DFT results

1. Sr7Pd8AuF48 [P-1, No. 2]: HSE06 calculated band-gap energy 2.54 eV